TASK run on V_O–H complex near the a-SiO₂/a-InGaZnO₄ interface, model 2, d_int = 6.6 Å (in a-InGaZnO₄, from interface #1) (remark: one site in one model; one charge is only metastable; the passivant doesn't stay bonded at the defect; includes a wider rearrangement of the stack; its depth differs with its charge; the same calculation in HSE06 missed its lab check) finished: transition level above valence band of amorphous InGaZnO4 (+3/+2) = 3.48 eV